r²SCAN run on La2Pt4Al3Sn in P-4m2 finished: interband ε2 (0.5 eV) = 68, interband ε2 (0.75 eV) = 58, interband ε2 (1 eV) = 37, interband ε2 (1.25 eV) = 27, interband ε2 (1.5 eV) = 18, interband ε2 (2 eV) = 13
r²SCAN run on YPd2ZnGa2 in P-3m1 finished: interband ε2 (3 eV) = 6.3, interband ε2 (5 eV) = 6.6
r²SCAN run on Y2CTe in R-3m finished: interband ε2 (3 eV) = 4.6, interband ε2 (5 eV) = 9.9
r²SCAN run on NbMo5 in C2/m finished: interband ε2 (0.5 eV) = 28, interband ε2 (0.75 eV) = 21, interband ε2 (1 eV) = 26, interband ε2 (1.25 eV) = 31, interband ε2 (1.5 eV) = 33, interband ε2 (2 eV) = 29
r²SCAN run on MnNi8 in I4/mmm finished: interband ε2 (0.5 eV) = 61, interband ε2 (0.75 eV) = 38, interband ε2 (1 eV) = 32, interband ε2 (1.25 eV) = 27, interband ε2 (1.5 eV) = 26, interband ε2 (2 eV) = 26
r²SCAN run on Ca2Ir2Sb in C2/c finished: interband ε2 (0.5 eV) = 35, interband ε2 (0.75 eV) = 24, interband ε2 (1 eV) = 19, interband ε2 (1.25 eV) = 16, interband ε2 (1.5 eV) = 18, interband ε2 (2 eV) = 14
r²SCAN run on V2WCr in P4/mmm finished: interband ε2 (0.5 eV) = 49, interband ε2 (0.75 eV) = 35, interband ε2 (1 eV) = 29, interband ε2 (1.25 eV) = 29, interband ε2 (1.5 eV) = 29, interband ε2 (2 eV) = 31
r²SCAN run on Mo2RuSi in Immm finished: interband ε2 (0.5 eV) = 22, interband ε2 (0.75 eV) = 19, interband ε2 (1 eV) = 22, interband ε2 (1.25 eV) = 19, interband ε2 (1.5 eV) = 22, interband ε2 (2 eV) = 30
r²SCAN run on La5RuIn2 in Pbam finished: interband ε2 (0.5 eV) = 67, interband ε2 (0.75 eV) = 47, interband ε2 (1 eV) = 32, interband ε2 (1.25 eV) = 25, interband ε2 (1.5 eV) = 22, interband ε2 (2 eV) = 20
r²SCAN run on La2Pd2Al3 in C2/m finished: interband ε2 (0.5 eV) = 78, interband ε2 (0.75 eV) = 53, interband ε2 (1 eV) = 37, interband ε2 (1.25 eV) = 28, interband ε2 (1.5 eV) = 23, interband ε2 (2 eV) = 18
r²SCAN run on CaLaMg4Pt2 in Amm2 finished: interband ε2 (3 eV) = 9.0, interband ε2 (5 eV) = 4.1
r²SCAN run on NbRhGa in P-6m2 finished: interband ε2 (3 eV) = 15, interband ε2 (5 eV) = 14
r²SCAN run on ZrFe4Ni in F-43m finished: interband ε2 (3 eV) = 13, interband ε2 (5 eV) = 9.8
r²SCAN run on Ga3Al11 in Immm finished: interband ε2 (0.5 eV) = 255, interband ε2 (0.75 eV) = 161, interband ε2 (1 eV) = 111, interband ε2 (1.25 eV) = 74, interband ε2 (1.5 eV) = 46, interband ε2 (2 eV) = 31
r²SCAN run on Ca2PtGe in Amm2 finished: interband ε2 (3 eV) = 9.1, interband ε2 (5 eV) = 6.0
r²SCAN run on PdAg2Au3 in Fddd finished: interband ε2 (0.5 eV) = 74, interband ε2 (0.75 eV) = 21, interband ε2 (1 eV) = 9.3, interband ε2 (1.25 eV) = 8.1, interband ε2 (1.5 eV) = 10, interband ε2 (2 eV) = 10
r²SCAN run on MgAgAu2 in Pmmn finished: interband ε2 (3 eV) = 3.7, interband ε2 (5 eV) = 3.8
r²SCAN run on YbCmO4 in R-3m finished: interband ε2 (0.5 eV) = 30, interband ε2 (0.75 eV) = 14, interband ε2 (1 eV) = 6.2, interband ε2 (1.25 eV) = 4.1, interband ε2 (1.5 eV) = 4.1, interband ε2 (2 eV) = 4.4
r²SCAN run on AgNbSe2 in P63/mmc finished: interband ε2 (3 eV) = 11, interband ε2 (5 eV) = 10
r²SCAN run on Rh2Cu3Zn3 in Pmmm finished: interband ε2 (0.5 eV) = 14, interband ε2 (0.75 eV) = 15, interband ε2 (1 eV) = 20, interband ε2 (1.25 eV) = 27, interband ε2 (1.5 eV) = 27, interband ε2 (2 eV) = 21
r²SCAN run on Tm3Ru in Pnma finished: interband ε2 (3 eV) = 16, interband ε2 (5 eV) = 5.6
r²SCAN run on Y4PS3 in I4/mmm finished: interband ε2 (3 eV) = 1.9, interband ε2 (5 eV) = 5.3
r²SCAN run on Ti10AuSb5 in I422 finished: interband ε2 (0.5 eV) = 66, interband ε2 (0.75 eV) = 50, interband ε2 (1 eV) = 37, interband ε2 (1.25 eV) = 32, interband ε2 (1.5 eV) = 22, interband ε2 (2 eV) = 13
r²SCAN run on La4Rh3Ga in Pmm2 finished: interband ε2 (0.5 eV) = 68, interband ε2 (0.75 eV) = 48, interband ε2 (1 eV) = 38, interband ε2 (1.25 eV) = 28, interband ε2 (1.5 eV) = 24, interband ε2 (2 eV) = 23